DFT results

r2SCAN+rVV10 run on TlNaK2Cl6 (P21/c, no. 14) finished: mean atoms-in-molecules (AIM) charge on K = 0.87 e, mean atoms-in-molecules (AIM) charge on Na = 0.88 e, mean atoms-in-molecules (AIM) charge on Tl = 1.41 e, mean atoms-in-molecules (AIM) charge on Cl = -0.67 e
r2SCAN+rVV10 run on antimony triazide (P-1, no. 2) finished: mean atoms-in-molecules (AIM) charge on Sb = 1.87 e, mean atoms-in-molecules (AIM) charge on N = -0.21 e
r2SCAN meta-GGA run on Mn5Nb4Zr (P4/mmm, no. 123) finished: mean atoms-in-molecules (AIM) charge on Zr = 0.88 e, mean atoms-in-molecules (AIM) charge on Nb = 0.63 e, mean atoms-in-molecules (AIM) charge on Mn = -0.68 e
r2SCAN+rVV10 run on C17H14N2O3 (P-1) finished: mean atoms-in-molecules (AIM) charge on C = 0.24 e, mean atoms-in-molecules (AIM) charge on H = 0.16 e, mean atoms-in-molecules (AIM) charge on O = -1.24 e, mean atoms-in-molecules (AIM) charge on N = -1.33 e
r2SCAN meta-GGA run on Ca3LaMg2 (Pmc21) finished: mean atoms-in-molecules (AIM) charge on Ca = 1.11 e, mean atoms-in-molecules (AIM) charge on La = 0.16 e, mean atoms-in-molecules (AIM) charge on Mg = -1.74 e
r2SCAN meta-GGA run on CrNi3P4 (Pm) finished: mean atoms-in-molecules (AIM) charge on Cr = 0.94 e, mean atoms-in-molecules (AIM) charge on Ni = 0.24 e, mean atoms-in-molecules (AIM) charge on P = -0.41 e
r2SCAN meta-GGA run on Pt3La2Si (Pmm2, no. 25) finished: mean atoms-in-molecules (AIM) charge on La = 1.68 e, mean atoms-in-molecules (AIM) charge on Pt = -1.32 e, mean atoms-in-molecules (AIM) charge on Si = 0.60 e
r2SCAN meta-GGA run on In3Zn3Ti2 (Pmmm, no. 47) finished: mean atoms-in-molecules (AIM) charge on Ti = 1.14 e, mean atoms-in-molecules (AIM) charge on Zn = -0.36 e, mean atoms-in-molecules (AIM) charge on In = -0.40 e
r2SCAN meta-GGA run on Ca6Sr2Ba (P42/mnm, no. 136) finished: mean atoms-in-molecules (AIM) charge on Ba = 0.58 e, mean atoms-in-molecules (AIM) charge on Sr = 0.80 e
r2SCAN+rVV10 run on BaAg2Bi2 (P21/m) finished: mean atoms-in-molecules (AIM) charge on Ba = 1.31 e, mean atoms-in-molecules (AIM) charge on Ag = -0.28 e, mean atoms-in-molecules (AIM) charge on Bi = -0.38 e
r2SCAN meta-GGA run on Co3Zr2Si4 (Cmce, no. 64) finished: mean atoms-in-molecules (AIM) charge on Zr = 1.56 e, mean atoms-in-molecules (AIM) charge on Co = -0.74 e, mean atoms-in-molecules (AIM) charge on Si = -0.23 e
r2SCAN+rVV10 run on HS2IO8 (P21/c, no. 14) finished: mean atoms-in-molecules (AIM) charge on H = 0.68 e, mean atoms-in-molecules (AIM) charge on S = 3.99 e, mean atoms-in-molecules (AIM) charge on I = 1.77 e, mean atoms-in-molecules (AIM) charge on O = -1.30 e
r2SCAN meta-GGA run on Al3AuPd2 (P4/mmm, no. 123) finished: mean atoms-in-molecules (AIM) charge on Pd = -1.82 e, mean atoms-in-molecules (AIM) charge on Au = -1.78 e, mean atoms-in-molecules (AIM) charge on Al = 1.81 e
r2SCAN meta-GGA run on Rh3Sb (Pm-3m, no. 221) finished: mean atoms-in-molecules (AIM) charge on Rh = -0.25 e, mean atoms-in-molecules (AIM) charge on Sb = 0.74 e
r2SCAN+rVV10 run on Sc2La3Se7 (C2/m, no. 12) finished: mean atoms-in-molecules (AIM) charge on La = 1.79 e, mean atoms-in-molecules (AIM) charge on Sc = 1.76 e, mean atoms-in-molecules (AIM) charge on Se = -1.27 e
r2SCAN meta-GGA run on AlTi2N (R-3m, no. 166) finished: mean atoms-in-molecules (AIM) charge on Ti = 1.37 e, mean atoms-in-molecules (AIM) charge on Al = -0.87 e, mean atoms-in-molecules (AIM) charge on N = -1.88 e
r2SCAN meta-GGA run on ZrNi4Al2 (P21/m) finished: mean atoms-in-molecules (AIM) charge on Zr = 1.63 e, mean atoms-in-molecules (AIM) charge on Ni = -1.27 e, mean atoms-in-molecules (AIM) charge on Al = 1.73 e
r2SCAN meta-GGA run on Y2PtZn3 (Pmm2) finished: mean atoms-in-molecules (AIM) charge on Y = 1.72 e, mean atoms-in-molecules (AIM) charge on Pt = -1.71 e, mean atoms-in-molecules (AIM) charge on Zn = -0.58 e
r2SCAN meta-GGA run on Ga2InCa2 (Cmmm, no. 65) finished: mean atoms-in-molecules (AIM) charge on Ca = 1.33 e, mean atoms-in-molecules (AIM) charge on In = -1.02 e, mean atoms-in-molecules (AIM) charge on Ga = -0.82 e
r2SCAN+U run on CrAg2SrF8 (P2/m, no. 10) finished: mean atoms-in-molecules (AIM) charge on Ag = 1.04 e, mean atoms-in-molecules (AIM) charge on Sr = 1.74 e, mean atoms-in-molecules (AIM) charge on Cr = 2.09 e, mean atoms-in-molecules (AIM) charge on F = -0.74 e
r2SCAN meta-GGA run on CsCl-type AuTm finished: mean atoms-in-molecules (AIM) charge on Tm = 1.66 e, mean atoms-in-molecules (AIM) charge on Au = -1.66 e
r2SCAN meta-GGA run on PdCaAs (Pnma, no. 62) finished: mean atoms-in-molecules (AIM) charge on Ca = 1.40 e, mean atoms-in-molecules (AIM) charge on Pd = -0.58 e, mean atoms-in-molecules (AIM) charge on As = -0.82 e
r2SCAN+U run on InMnF5 (Immm, no. 71) finished: mean atoms-in-molecules (AIM) charge on Mn = 1.68 e, mean atoms-in-molecules (AIM) charge on In = 2.24 e, mean atoms-in-molecules (AIM) charge on F = -0.78 e
r2SCAN meta-GGA run on PtRhY2 (Amm2, no. 38) finished: mean atoms-in-molecules (AIM) charge on Y = 1.68 e, mean atoms-in-molecules (AIM) charge on Rh = -1.57 e, mean atoms-in-molecules (AIM) charge on Pt = -1.80 e